At the r2SCAN meta-GGA level, orthorhombic Y₃Ga₅ [Pnma, orthorhombic] shows an average Bader volume of Y of 16.7 Å3 and an average Bader volume of Ga of 23.7 Å3. According to r2SCAN meta-GGA, monoclinic CsTl(NO₃)₂ [C2/c, monoclinic] has an average Bader volume of Cs of 36.4 Å3, an average Bader volume of Tl of 31.6 Å3, an average Bader volume of N of 6.2 Å3 and an average Bader volume of O of 16.8 Å3. According to r2SCAN meta-GGA, monoclinic Zr₂Ag [C2/m, monoclinic] has an average Bader volume of Zr of 20.1 Å3 and an average Bader volume of Ag of 23.4 Å3. According to r2SCAN+rVV10, C16H16N2O3S [P-1] has an average Bader volume of C of 9.5 Å3, an average Bader volume of H of 6.0 Å3, an average Bader volume of O of 15.1 Å3, an average Bader volume of N of 12.9 Å3 and an average Bader volume of S of 31.9 Å3. At the r2SCAN meta-GGA level, monoclinic Ag₃Zn [C2/m, monoclinic] shows an average Bader volume of Ag of 17.4 Å3 and an average Bader volume of Zn of 13.9 Å3. At the r2SCAN+rVV10 level, ZrSe5 [Cmcm] shows an average Bader volume of Zr of 12.9 Å3 and an average Bader volume of Se of 28.7 Å3. At the r2SCAN+rVV10 level, tetragonal C₈H₉F₈N₄NiSb [P4/nmm, tetragonal] shows an average Bader volume of Ni of 8.9 Å3, an average Bader volume of Sb of 8.2 Å3, an average Bader volume of C of 9.2 Å3, an average Bader volume of N of 12.8 Å3, an average Bader volume of H of 4.5 Å3 and an average Bader volume of F of 15.4 Å3. At the r2SCAN+U+rVV10 level, trigonal K₆Mn₃Br₁₄ [P3, trigonal] shows an average Bader volume of K of 21.6 Å3, an average Bader volume of Mn of 13.2 Å3 and an average Bader volume of Br of 41.4 Å3. According to r2SCAN+rVV10, triclinic C₁₀H₁₄N₃O₈P [P1̄, triclinic] has an average Bader volume of C of 9.9 Å3, an average Bader volume of H of 5.5 Å3, an average Bader volume of P of 6.5 Å3, an average Bader volume of O of 16.0 Å3 and an average Bader volume of N of 7.1 Å3. According to r2SCAN+U, LaCu3Co4O12 [Im-3] has an average Bader volume of La of 14.9 Å3, an average Bader volume of Cu of 8.4 Å3, an average Bader volume of Co of 7.1 Å3 and an average Bader volume of O of 9.7 Å3. At the r2SCAN meta-GGA level, hexagonal NiPtGa [P6₃/mmc, hexagonal] shows an average Bader volume of Ni of 11.1 Å3, an average Bader volume of Pt of 17.6 Å3 and an average Bader volume of Ga of 10.8 Å3. At the r2SCAN meta-GGA level, V7Co [I4/mmm] shows an average Bader volume of V of 12.3 Å3 and an average Bader volume of Co of 15.8 Å3. According to r2SCAN meta-GGA, tetragonal CeNiRuGe₂ [P4/nmm, tetragonal] has an average Bader volume of Ce of 19.5 Å3, an average Bader volume of Ni of 14.6 Å3, an average Bader volume of Ru of 18.2 Å3 and an average Bader volume of Ge of 16.7 Å3. At the r2SCAN meta-GGA level, cubic NbVCrMn [F4̄3m, cubic] shows an average Bader volume of Nb of 15.1 Å3, an average Bader volume of V of 11.3 Å3, an average Bader volume of Cr of 13.6 Å3 and an average Bader volume of Mn of 14.8 Å3. According to r2SCAN meta-GGA, Ba2RhAg2 [C2/m] has an average Bader volume of Ba of 29.9 Å3, an average Bader volume of Rh of 26.2 Å3 and an average Bader volume of Ag of 30.1 Å3. According to r2SCAN meta-GGA, orthorhombic Y₃Au₂Al₇ [Cmmm, orthorhombic] has an average Bader volume of Y of 16.6 Å3, an average Bader volume of Au of 37.2 Å3 and an average Bader volume of Al of 16.0 Å3.